Calculated properties

HSE06 on r2SCAN+rVV10 geometries run on wz-GaN:Mg,Hf with 8.33% Mg and 8.33% Hf as percentages of all cation sites, (0001)-oriented film at 0% biaxial strain, single Ga40Mg4Hf4N48 special quasirandom structure, lowest unconstrained polarization-switching path found for 48 formula units finished: calculated band gap (at the transition state) = 2.93 eV
HSE06 on r2SCAN+rVV10 geometries run on ZrSSe (S-Zr-Se upward) on SnSe2, AbC AcB stacked heterobilayer, stacking notation starts at the bottom, capitals mark anions, common in-plane lattice imposed on the layers (remark: not checked against measurements) finished: calculated band gap = 1.36 eV
HSE06 on r2SCAN+rVV10 geometries run on lutetium-doped Hf0.5Zr0.5O2 in the polar Pca2_1 phase, Lu on 6.25% of cation sites with compensating V_O on 1.56% of O sites, (111) film with εxx = εyy = -2% in the film plane, one Hf15Zr15Lu2O63 SQS supercell, homogeneous reversal via space group Pbcm, O atoms traversing the cation planes finished: calculated band gap (at the transition state) = 4.68 eV
r2SCAN+rVV10 run on α-In2Se3-type GaInSSe2 monolayer, atomic planes Se/Ga/S/In/Se from bottom to top, reversed form (fourfold metal above) on the polar form's lattice, polar form being the one with its fourfold metal below (remark: not checked against measurements) finished: calculated band gap = 1.87 eV
DFT-PBEsol run on calcium-doped ZrO2 in the polar Pca2_1 phase, Ca on 6.25% of cation sites with compensating V_O on 3.12% of O sites, (001) growth plane, +2% biaxial strain, disorder represented by a single quasi-random Zr30Ca2O62 supercell (remark: not checked against measurements; the polar phase is strongly distorted) finished: calculated band gap (counting any defect levels) = 3.68 eV
HSE06 on r2SCAN+rVV10 geometries run on wurtzite Al0.75Sc0.25N with Mg on 2.08% of the cation sites and Si on 2.08% of the cation sites, stress-free, one quasi-random Al34Sc12SiMgN48 cell, uniform polarization reversal through the layered hexagonal structure finished: calculated band gap (at the transition state) = 3.22 eV
DFT-HSE06 run on tetragonal (P42/nmc) Hf0.25Zr0.75O2 with Si on 3.12% of the cation sites, stress-free, one quasi-random Zr24Hf7SiO64 cell (remark: not checked against measurements) finished: calculated band gap (counting any defect levels) = 5.84 eV
DFT-HSE06 run on polar orthorhombic (Pca21) HfO2 with Ca on 6.25% of the cation sites and Nb on 12.5% of the cation sites, stress-free, one quasi-random Hf26Nb4Ca2O64 cell (remark: not checked against measurements) finished: calculated band gap (counting any defect levels) = 4.71 eV
DFT-HSE06 run on polar orthorhombic (Pca21) ZrO2 with V on 3.12% of the cation sites and N on 1.56% of the anion sites, zero stress, one Zr31VO63N special quasirandom structure (SQS) (remark: not checked against measurements) finished: calculated band gap (counting any defect levels) = 4.00 eV
DFT-PBEsol run on zinc blende Al0.75Sc0.25N co-doped with 8.33% Ca and 8.33% Ti on the cation sites, zero stress, one Al28Sc12Ti4Ca4N48 special quasirandom structure (SQS) (remark: the same calculation in HSE06 missed its lab check) finished: calculated band gap (counting any defect levels) = 1.80 eV
HSE06 on r2SCAN+rVV10 geometries run on O-deficient orthorhombic Pca2_1 ZrO2 with uncompensated vacancies on 3.12% of the O sites, Zr32O62 supercell of a (111) film at +2% biaxial strain, uniform switching path where polar and spacer layers trade places in function finished: calculated band gap (at the transition state) = 1.95 eV
HSE06 on r2SCAN+rVV10 geometries run on Se-doped monoclinic Hf0.5Zr0.5O2 (P21/c) with Se on 1.56% of anion sites, zero stress, one Hf16Zr16O63Se special quasirandom structure (SQS) (remark: not checked against measurements) finished: calculated band gap (counting any defect levels) = 4.08 eV
HSE06 on r2SCAN+rVV10 geometries run on Hf0.5Zr0.5O2:(Ba,W) in the polar Pca2₁ phase, on 6.25% and 6.25% of cation sites respectively, 0 GPa, one Hf14Zr14Ba2W2O64 quasirandom supercell, lowest of the unconstrained ferroelectric switching paths found, 32 formula units finished: calculated band gap (at the transition state) = 4.05 eV
DFT (LDA) run on strontium-doped Hf0.5Zr0.5O2 in the polar Pca2_1 phase, Sr on 3.12% of cation sites with compensating V_O on 1.56% of O sites, in-plane lattice fixed to the polar phase's (001) plane at 0% biaxial strain, most stable orientation of this phase, one Zr16Hf15SrO63 special quasirandom structure (remark: not checked against measurements) finished: calculated band gap (counting any defect levels) = 3.56 eV
HSE06 on r2SCAN+rVV10 geometries run on polar orthorhombic (Pca21) ZrO2 with Sn on 6.25% of the cation sites, clamped to the polar phase's (001) plane at +2% biaxial strain, in its own lowest orientation, one quasi-random Zr30Sn2O64 cell (remark: not checked against measurements) finished: calculated band gap (counting any defect levels) = 5.37 eV
HSE06 on r2SCAN+rVV10 geometries run on zinc blende GaN co-doped with 8.33% Be and 8.33% Ge on the cation sites, zero stress, one Ga40Be4Ge4N48 special quasirandom structure (SQS) (remark: this method missed its lab check) finished: calculated band gap (counting any defect levels) = 3.11 eV
HSE06 on r2SCAN+rVV10 geometries run on Ga/V co-substituted Hf0.5Zr0.5O2 (monoclinic, P21/c) with cation fractions of 9.38% and 9.38%, respectively, zero stress, one Hf13Zr13Ga3V3O64 special quasirandom structure (SQS) (remark: not checked against measurements) finished: calculated band gap (counting any defect levels) = 3.47 eV
DFT-HSE06 run on monoclinic (P21/c) Hf0.5Zr0.5O2 with Sr on 3.12% of the cation sites and Ta on 6.25% of the cation sites, stress-free, one quasi-random Zr15Hf14Ta2SrO64 cell (remark: not checked against measurements) finished: calculated band gap (counting any defect levels) = 5.22 eV
DFT-HSE06 run on C-substituted t-phase HfO2 (space group P42/nmc), 1.56% of anion sites C, 1.56% of O sites vacant for charge compensation, unstrained Hf32CO62 supercell (remark: not checked against measurements; the tetragonal cell is distorted, and is tetragonal only on average) finished: calculated band gap (counting any defect levels) = 4.31 eV
rev-vdW-DF2 run on bilayer of GaSe-type GaInS2 (S-In-Ga-S from the bottom) on HfSe2 in AbC AccA stacking, stacking notation starts at the bottom, capitals mark anions, common in-plane lattice imposed on the layers (remark: not checked against measurements) finished: calculated band gap = 0.49 eV
r2SCAN+rVV10 run on a bilayer of α-In2Se3-type Al2Te3 (fourfold side up) on α-In2Se3-type Al2Te3 (fourfold side down) in AbBcA CaBbC stacking, sites lettered from the bottom, anions in capitals (remark: not checked against measurements) finished: calculated band gap = 1.00 eV
HSE06 on r2SCAN+rVV10 geometries run on wurtzite GaN with Mg on 8.33% of the cation sites and Si on 8.33% of the cation sites, (0001) film at 0% biaxial strain, one quasi-random Ga40Mg4Si4N48 cell, uniform polarization reversal through the layered hexagonal structure finished: calculated band gap (at the transition state) = 3.08 eV
HSE06 on r2SCAN+rVV10 geometries run on wz-GaN:Mg,Si with 16.7% Mg and 16.7% Si as percentages of all cation sites, (0001) film with εxx = εyy = +2% in the film plane, one Ga32Mg8Si8N48 SQS supercell, all dipoles reversed together via the layered hexagonal structure finished: calculated band gap (at the transition state) = 2.87 eV
r2SCAN+rVV10 run on antipolar o-phase of Hf0.5Zr0.5O2 with space group P 2_1/b 2_1/c 2_1/a (Pbca), in-plane lattice fixed to the polar phase's (101) plane at +1% biaxial strain, most stable orientation of this phase, one Hf16Zr16O64 special quasirandom structure (remark: not checked against measurements) finished: calculated band gap = 4.46 eV
rev-vdW-DF2 run on bilayer CdI2 (antiparallel, AbC AcB stacking), stacking listed bottom to top, anions in uppercase (remark: not checked against measurements) finished: calculated band gap = 2.21 eV
HSE06 on r2SCAN+rVV10 geometries run on bilayer of GaSe-type GaInS2 (S-In-Ga-S from the bottom) on ZrS2 in AbC BccB stacking, stacking notation starts at the bottom, capitals mark anions, common in-plane lattice imposed on the layers (remark: not checked against measurements) finished: calculated band gap = 1.93 eV
optB86b-vdW run on monolayer GaSe on a polar monolayer of α-In2Se3-type Al2Se3, 1×1 on 1×1 cells, the polar layer strained to fit, the polar layer's dipole away from GaSe, which lies on its sixfold side (remark: not checked against measurements) finished: calculated band gap = 0.93 eV
r2SCAN+rVV10 run on Sr-Ge co-doped h-BN-like GaN (4.17% Sr, 4.17% Ge of cation sites), constrained to be planar, zero stress, one Ga44Sr2Ge2N48 special quasirandom structure (SQS) (remark: the same calculation in HSE06 missed its lab check) finished: calculated band gap (counting any defect levels) = 1.64 eV
DFT-HSE06 run on Ba/W co-substituted ZrO2 (monoclinic, P21/c) with cation fractions of 3.12% and 3.12%, respectively, zero stress, one Zr30BaWO64 special quasirandom structure (SQS) (remark: not checked against measurements) finished: calculated band gap (counting any defect levels) = 3.78 eV
HSE06 on r2SCAN+rVV10 geometries run on rock-salt AlN co-doped with 16.7 at.% Ga and 16.7 at.% Y (cation basis), zero stress, one Al32Ga8Y8N48 special quasirandom structure (SQS) (remark: this method missed its lab check) finished: calculated band gap (counting any defect levels) = 3.73 eV
DFT (LDA) run on cubic rocksalt (B1) Zn0.67Mg0.33O doped with lanthanum on 12.5% of the cation sites, charge-balanced by vacancies on 6.25% of the cation sites, zero stress, one Zn23Mg16La6O48 special quasirandom structure (SQS) (remark: the same calculation in HSE06 missed its lab check) finished: calculated band gap (counting any defect levels) = 2.12 eV
HSE06 on r2SCAN+rVV10 geometries run on HfO2 in the centrosymmetric orthorhombic Pbcn structure with lanthanum substituting for 6.25% of the cations and hydrogen for 3.12% of the anions, zero stress, one Hf30La2O62H2 special quasirandom structure (SQS) (remark: not checked against measurements) finished: calculated band gap (counting any defect levels) = 6.20 eV